Simulation summary

- reaction Ir(cod)(Cp)* → Ir(cod)* + (Cp)* on Ir(211) precovered with 7.7 O per nm², 1.82 nm² cell, cod: 1,5-cyclooctadiene: RPBE//rev-vdW-DF2 (remark: DFT didn't follow the whole path) activation barrier relative to the adsorbed reactant 1.14 eV
- reaction CH<sub>3</sub>OH* → CH<sub>3</sub>* + OH* on Mo(110) precovered with 2.3 (EtCp) per nm², 1.75 nm² cell: r²SCAN+rVV10//rev-vdW-DF2 (remark: the same calculation in rev-vdW-DF2 missed its lab check on clean surfaces' barriers) activation barrier relative to the adsorbed reactant 1.03 eV, reverse activation barrier from the separately adsorbed products 3.28 eV, transition-state energy referenced to the vapor-phase reactant 0.49 eV
- surface reaction CH<sub>3</sub>NCH<sub>2</sub>_ads → CH<sub>3</sub>NCH_ads + H_ads on single-crystal Pt(111): rev-vdW-DF2 (remark: this method missed its lab check) activation barrier relative to the adsorbed reactant 0.63 eV, transition-state energy referenced to the vapor-phase reactant -1.00 eV
- Ti(CH<sub>3</sub>)Cl<sub>3</sub>* → TiCl<sub>3</sub>* + CH<sub>3</sub>* on silicon-terminated C54-TiSi<sub>2</sub>(111) with 17.6 preadsorbed Ti/nm², 1.36 nm² cell: optB88-vdW//rev-vdW-DF2 (remark: the same calculation in rev-vdW-DF2 missed its lab check on clean surfaces' barriers; the program warned about an electronic state; it may split as it lands) activation barrier relative to the adsorbed reactant 0.72 eV
- SiICH₂CHCH₂* dissociation to SiCH₂CHCH₂* + I* on the CoSi₂(110) surface exposing both Co and Si: RPBE//rev-vdW-DF2 (remark: the surface itself rearranges) activation barrier relative to the adsorbed reactant 0.83 eV
- Al(N(CH<sub>3</sub>)<sub>2</sub>)(CH<sub>3</sub>)<sub>2</sub>* ⟶ Al(CH<sub>3</sub>)<sub>2</sub>* + N(CH<sub>3</sub>)<sub>2</sub>* over the Al termination of D023-type ZrAl<sub>3</sub>(110): rev-vdW-DF2 (remark: this method missed its lab check) activation barrier relative to the adsorbed reactant 0.96 eV, transition-state energy referenced to the vapor-phase reactant -1.02 eV
- CH<sub>3</sub>CH(ads) → CH<sub>3</sub>(ads) + CH(ads) on mixed-terminated (Al/Ru) RuAl(110): RPBE//rev-vdW-DF2 activation barrier relative to the adsorbed reactant 0.95 eV
- RhCl(PF₃)₂* → Rh(PF₃)₂* + Cl* on Rh(111) precovered with 11.4 Al/nm², 1.57 nm² cell: r²SCAN+rVV10//rev-vdW-DF2 (remark: the same calculation in rev-vdW-DF2 missed its lab check on clean surfaces' barriers; the surface itself rearranges; the layer rearranges into a lower form than its reference; an adsorbed state may be short-lived; it may split as it lands; counts from the reactant's rearranged layer; the top may be too high, as its layer is in a higher form than the reactant's; the search may have missed a lower arrangement of the layer; the slab's lower magnetic state isn't used) activation barrier relative to the adsorbed reactant 0.10 eV
- SiFN(CH<sub>3</sub>)<sub>2</sub>(ads) → N(CH<sub>3</sub>)<sub>2</sub>(ads) + SiF(ads) on mixed-terminated (Si/Ti) Ti<sub>5</sub>Si<sub>3</sub>(0001): optB88-vdW//rev-vdW-DF2 (remark: the same calculation in rev-vdW-DF2 missed its lab check; the program warned about an electronic state) activation barrier relative to the adsorbed reactant 1.33 eV
- reaction Ru(cymene)(tmm)* → Ru(cyclo[C(CH(CH3)2)CHCHC(CH2)CHCH])(tmm)* + H* on Ru(0001) precovered with 7.5 O per nm², 1.59 nm² cell, cymene: p-cymene, tmm: trimethylenemethane: optB88-vdW//rev-vdW-DF2 (remark: the same calculation in rev-vdW-DF2 missed its lab check on clean surfaces' barriers; the barrier may be too high, as the path starts above the reactants' lowest state) activation barrier relative to the adsorbed reactant 0.92 eV, ΔE<sub>a</sub>,app (covered − clean), with gas-phase reference states 0.51 eV
- reaction Hf(cyclo[CCHCHCHCH])(NH)* → Hf(cyclo[CCHCHCHCH])* + NH* on Hf/N-terminated HfN(100): RPBE//rev-vdW-DF2 activation barrier relative to the adsorbed reactant 2.33 eV
- reaction Al(CH3)2Cl* → Al(CH3)Cl* + CH3* on Al/Sc-terminated Al3Sc(111) precovered with 2.5 (MeCp) per nm², 2.03 nm² cell: rev-vdW-DF2 (remark: this method missed its lab check on clean surfaces' barriers; the surface itself rearranges; the layer rearranges into a higher form than its reference, and a lower one may exist; may include a further rebuilding of the surface) activation barrier relative to the adsorbed reactant 0.59 eV